DFT results

H2 adsorbed on wurtzite CoO(0001) with 5.7 bridging OH per nm² (a model of cobalt's native oxide), carrying the product of O-H* + RuCpEt(CO)2 → O-RuEt(CO)2* + CpH (1.40 nm² cell) was studied in r2SCAN+rVV10 (remark: not checked against measurements), where its molecular adsorption energy (negative if bound) equals -0.12 eV.